Calculated properties

With PW6B95-D3(BJ)//ωB97X-D3(BJ), we obtain for the protonolysis reaction NbBr5(g) + HCl(g) → NbBr4Cl(g) + HBr(g) (remark: the same calculation in ωB97M-V missed its lab check on activation energies) a singlet TS enthalpy relative to isolated reactants (T = 298 K) of 15.5 kJ mol⁻¹. Calculations on the gas-phase oxidative addition Mo(CO)5 + H2O → MoH(OH)(CO)5 with ωB97M-V//ωB97X-D3(BJ) (remark: this method missed its lab check on activation energies) yield a singlet TS enthalpy relative to isolated reactants (T = 298 K) of 101.7 kJ mol⁻¹. Calculations on the gas-phase reaction Ti(iBu)Cl3 → TiHCl3 + Me2C=CH2 with ωB97M(2)//PBE0-D3(BJ) (remark: not checked against measurements; the saddle lies below the separated products) yield a single-step barrier height in enthalpy at 298 K of 112.5 kJ mol⁻¹. Calculations on the gas-phase reaction V(OtBu)4 + H2O → V(OH)(OtBu)3 + tBuOH with ωB97M-V//PBE0-D3(BJ) (remark: not checked against measurements; the barrier from the reactants' complex may be much higher) yield an enthalpy of activation at 298 K (one step, relative to separated reactants) of 41.1 kJ mol⁻¹, a one-step free-energy barrier at T = 298 K and p = 1 bar, measured from the isolated reactants of 92 kJ mol⁻¹, a one-step free-energy barrier at T = 500 K and p = 1 bar, measured from the isolated reactants of 125 kJ mol⁻¹ and a one-step free-energy barrier at T = 700 K and p = 1 bar, measured from the isolated reactants of 157 kJ mol⁻¹. Calculations on the gas-phase abstraction Ru(EtCp)(dmpd) + CH3 → Ru(cyclo[C(CH2CH2)CHCHCHCH])(dmpd) + CH4 (dmpd: 2,4-dimethylpentadienyl) with ωB97M-V//ωB97X-D3(BJ) (remark: this method missed its lab check on activation energies) yield a ΔH‡(298 K) relative to separated reactants on the doublet surface of 53.0 kJ mol⁻¹. Calculations on the gas-phase reaction BMe2(NEt2) → BHMe2 + EtN=CHMe with r2SCAN-D4//PBE0-D3(BJ) (remark: not checked against measurements) yield a single-step barrier height in enthalpy at 298 K of 220.3 kJ mol⁻¹. Calculations on the protonolysis reaction Ni(CH2CHCH2)2(g) + N2H4(g) → Ni(CH2CHCH2)(NH2NH)(g) + CH3CHCH2(g) with r2SCAN-D4//ωB97X-D3(BJ) (remark: the same calculation in ωB97M-V missed its lab check on activation energies) yield a singlet TS enthalpy relative to isolated reactants (T = 298 K) of 39.7 kJ mol⁻¹. Calculations on the gas-phase reaction HfCp2Cl2 + HF → HfCpFCl2 + CpH with ωB97M(2)//PBE0-D3(BJ) (remark: not checked against measurements; the barrier from the reactants' complex may be much higher) yield an enthalpy of activation at 298 K (one step, relative to separated reactants) of 96.9 kJ mol⁻¹. With r2SCAN-D4//ωB97X-D3(BJ), we obtain for the gas-phase oxidative addition Rh(acac)(cod) + NH3 → RhH(acac)(NH2)(cod) (acac: acetylacetonate, cod: 1,5-cyclooctadiene) (remark: the same calculation in ωB97M-V missed its lab check on activation energies) a singlet TS enthalpy relative to isolated reactants (T = 298 K) of 138.6 kJ mol⁻¹. With CCSD(T)//PBE0-D3(BJ), we obtain for the gas-phase reaction BeEt2 → BeHEt + C2H4 (remark: not checked against measurements) a single-step barrier height in enthalpy at 298 K of 136.5 kJ mol⁻¹. Calculations on the gas-phase reaction HfCl3(StBu) → HfCl3(SH) + Me2C=CH2 with ωB97M-V//PBE0-D3(BJ) (remark: not checked against measurements) yield a single-step barrier height in enthalpy at 298 K of 164.0 kJ mol⁻¹, a ΔG‡ (298 K, 1 bar), one step of 158 kJ mol⁻¹, a ΔG‡ (500 K, 1 bar), one step of 155 kJ mol⁻¹ and a ΔG‡ (700 K, 1 bar), one step of 152 kJ mol⁻¹. Calculations on the gas-phase reaction Ti(NHEt)(NMe2)3 → TiH(NMe2)3 + HN=CHMe with CCSD(T)//PBE0-D3(BJ) (remark: not checked against measurements; the saddle lies below the separated products) yield a single-step barrier height in enthalpy at 298 K of 173.6 kJ mol⁻¹. With ωB97M-V//PBE0-D3(BJ), we obtain for the gas-phase reaction Ge(OiPr)4 + NH3 → Ge(NH2)(OiPr)3 + iPrOH (remark: not checked against measurements; the barrier from the reactants' complex may be much higher) an enthalpy of activation at 298 K (one step, relative to separated reactants) of 73.3 kJ mol⁻¹, a one-step free-energy barrier at T = 298 K and p = 1 bar, measured from the isolated reactants of 123 kJ mol⁻¹, a one-step free-energy barrier at T = 500 K and p = 1 bar, measured from the isolated reactants of 156 kJ mol⁻¹ and a one-step free-energy barrier at T = 700 K and p = 1 bar, measured from the isolated reactants of 189 kJ mol⁻¹. With ωB97M-V//ωB97X-D3(BJ), we obtain for the gas-phase ligand exchange Nb((CH3)3CN)(N(CH3)2)3 + SiH2Cl2 → Nb((CH3)3CN)(N(CH3)2)2Cl + SiH2ClN(CH3)2 (remark: not checked against measurements) a singlet TS enthalpy relative to isolated reactants (T = 298 K) of -6.4 kJ mol⁻¹. Calculations on the gas-phase ligand exchange IrCl(CO)3 + Zn(C2H5)2 → Ir(C2H5)(CO)3 + Zn(C2H5)Cl with PW6B95-D3(BJ)//ωB97X-D3(BJ) (remark: not checked against measurements) yield a singlet TS enthalpy relative to isolated reactants (T = 298 K) of -16.7 kJ mol⁻¹. Calculations on the gas-phase addition reaction of MoO2I2 with H2O giving MoO(OH)2I2 with PBE0-D3(BJ)//ωB97X-D3(BJ) (remark: not checked against measurements) yield a singlet TS enthalpy relative to isolated reactants (T = 298 K) of 66.5 kJ mol⁻¹.